cubic NiGe2 [Fm-3m]
functional: DFT-PBEsol
density: 7.439 g/cm³
mean distance to the nearest neighbour: 2.454 Å
lattice constant a: 5.668 Å
mean distance from the Ge site to its 4 nearest neighbours: 2.454 Å

monoclinic Ga3Al2N4As [Cm]
functional: DFT-PBEsol
density: 5.159 g/cm³
mean distance to the nearest neighbour: 1.982 Å
lattice constant a: 10.95 Å
lattice constant b: 3.310 Å
lattice constant c: 8.120 Å
β of the conventional cell: 120.4 °